{"formula": "Sn6C5", "sg": "C2/m", "xc": "PBE+D3", "near-Fermi-level density of states (DOS, window half-width ≈ 0.4 eV) [states/eV per atom]": 0.309}
{"formula": "W3ReS8", "sg": "Pmm2", "case": "under uniaxial strain of -1.2% in the [001] direction", "xc": "r2SCAN+D3(BJ)-ATM", "near-Fermi-level density of states (DOS, window half-width ≈ 0.4 eV) [states/eV per atom]": 0.215, "elastic strain energy [meV per atom]": 1.629, "longitudinal stress in uniaxial tension (+) or compression (−) [GPa]": -2.397}
{"formula": "Cu2SiO4", "sg": "I41/amd", "case": "+2.4% (001) biaxial strain, out-of-plane dimension fixed", "xc": "LDA", "near-Fermi-level density of states (DOS, window half-width ≈ 0.4 eV) [states/eV per atom]": 0.590, "largest on-site spin moment [μ_B]": 0.000}
{"formula": "W2MoReS8", "sg": "Cm", "case": "+2% biaxial strain in the (100) plane, other dimensions held", "xc": "GFN1-xTB (tight binding)", "near-Fermi-level density of states (DOS, window half-width ≈ 0.4 eV) [states/eV per atom]": 0.219}
{"formula": "TiNb3Si2C6", "sg": "P3m1", "xc": "SCAN", "near-Fermi-level density of states (DOS, window half-width ≈ 0.4 eV) [states/eV per atom]": 0.261}
{"formula": "CoRu3Si8", "sg": "Cmmm", "xc": "PBEsol", "near-Fermi-level density of states (DOS, window half-width ≈ 0.4 eV) [states/eV per atom]": 0.441}
{"formula": "In3Au2CuSn6", "sg": "P-3m1", "case": "at the lattice parameters of Pd3Au2CuSn6", "xc": "revPBE", "near-Fermi-level density of states (DOS, window half-width ≈ 0.4 eV) [states/eV per atom]": 0.373}
{"formula": "LiFe6SnGe3", "sg": "R3m", "xc": "PBEsol", "near-Fermi-level density of states (DOS, window half-width ≈ 0.4 eV) [states/eV per atom]": 0.796, "largest on-site spin moment [μ_B]": 1.720}
{"formula": "BaC8", "sg": "Fddd", "xc": "rVV10", "near-Fermi-level density of states (DOS, window half-width ≈ 0.4 eV) [states/eV per atom]": 0.194}
{"formula": "Ti6SeS5", "sg": "P-6m2", "case": "+1.5% (0001) biaxial strain, out-of-plane dimension fixed", "xc": "PW91", "near-Fermi-level density of states (DOS, window half-width ≈ 0.4 eV) [states/eV per atom]": 0.631}
{"formula": "ZrTa3C4", "sg": "C2/m", "case": "(001) biaxial strain, ε = -0.5%", "xc": "r2SCAN", "near-Fermi-level density of states (DOS, window half-width ≈ 0.4 eV) [states/eV per atom]": 0.271, "elastic strain energy [meV per atom]": 1.319, "avg. in-plane stress (+ = tension) [GPa]": -3.579}
{"formula": "BaSrRuTiO6", "sg": "P4/nmm", "xc": "PBEsol", "near-Fermi-level density of states (DOS, window half-width ≈ 0.4 eV) [states/eV per atom]": 0.352, "spin polarisation near the Fermi level [%]": 6.06, "largest on-site spin moment [μ_B]": 0.417}
{"formula": "Hf4CN2", "sg": "Cccm", "xc": "PBE", "near-Fermi-level density of states (DOS, window half-width ≈ 0.4 eV) [states/eV per atom]": 0.469}
{"formula": "HfTi2TaO8", "sg": "Imm2", "xc": "WC", "near-Fermi-level density of states (DOS, window half-width ≈ 0.4 eV) [states/eV per atom]": 0.398, "spin polarisation near the Fermi level [%]": 57.59, "largest on-site spin moment [μ_B]": 0.473}
{"formula": "Fe3CoPt4Ni4", "sg": "Pmm2", "case": "under uniaxial strain of +2% in the [100] direction", "xc": "PBEsol", "near-Fermi-level density of states (DOS, window half-width ≈ 0.4 eV) [states/eV per atom]": 0.912, "spin polarisation near the Fermi level [%]": -52.57, "largest on-site spin moment [μ_B]": 3.065}
{"formula": "NbZrSi2O8", "sg": "I-4m2", "case": "+3% biaxial strain in the (110) plane", "xc": "r2SCAN", "near-Fermi-level density of states (DOS, window half-width ≈ 0.4 eV) [states/eV per atom]": 0.230}
{"formula": "PdRu5GeSi5", "sg": "P4mm", "xc": "PBEsol", "near-Fermi-level density of states (DOS, window half-width ≈ 0.4 eV) [states/eV per atom]": 0.556}
{"formula": "InB2N3", "sg": "P-6m2", "case": "at the lattice parameters of GaB2N3", "xc": "PBEsol+D3", "near-Fermi-level density of states (DOS, window half-width ≈ 0.4 eV) [states/eV per atom]": 0.325}
{"formula": "ScTaMn4", "sg": "P-6m2", "xc": "r2SCAN+rVV10", "near-Fermi-level density of states (DOS, window half-width ≈ 0.4 eV) [states/eV per atom]": 1.189}
{"formula": "Cu5Pb2O6", "sg": "P-31m", "case": "at the lattice parameters of Ag5Pb2O6", "xc": "PBE", "remark": "doubtful", "near-Fermi-level density of states (DOS, window half-width ≈ 0.4 eV) [states/eV per atom]": 0.774}
{"formula": "AuCdSn2", "sg": "P-6m2", "case": "P-6m2-ordered, unlike-pair fraction 75%", "xc": "r2SCAN+D3(BJ)", "near-Fermi-level density of states (DOS, window half-width ≈ 0.4 eV) [states/eV per atom]": 0.418}
{"formula": "V2WMoS8", "sg": "P-6m2", "xc": "r2SCAN+rVV10", "near-Fermi-level density of states (DOS, window half-width ≈ 0.4 eV) [states/eV per atom]": 0.157, "spin polarisation near the Fermi level [%]": -36.59, "largest on-site spin moment [μ_B]": 0.995}
{"formula": "Hf2WMo3N6", "sg": "P3m1", "case": "(0001) biaxial strain, ε = -0.75%", "xc": "SCAN", "near-Fermi-level density of states (DOS, window half-width ≈ 0.4 eV) [states/eV per atom]": 0.335}
{"formula": "CsK2", "sg": "P63/mmc", "xc": "PW91", "near-Fermi-level density of states (DOS, window half-width ≈ 0.4 eV) [states/eV per atom]": 0.849}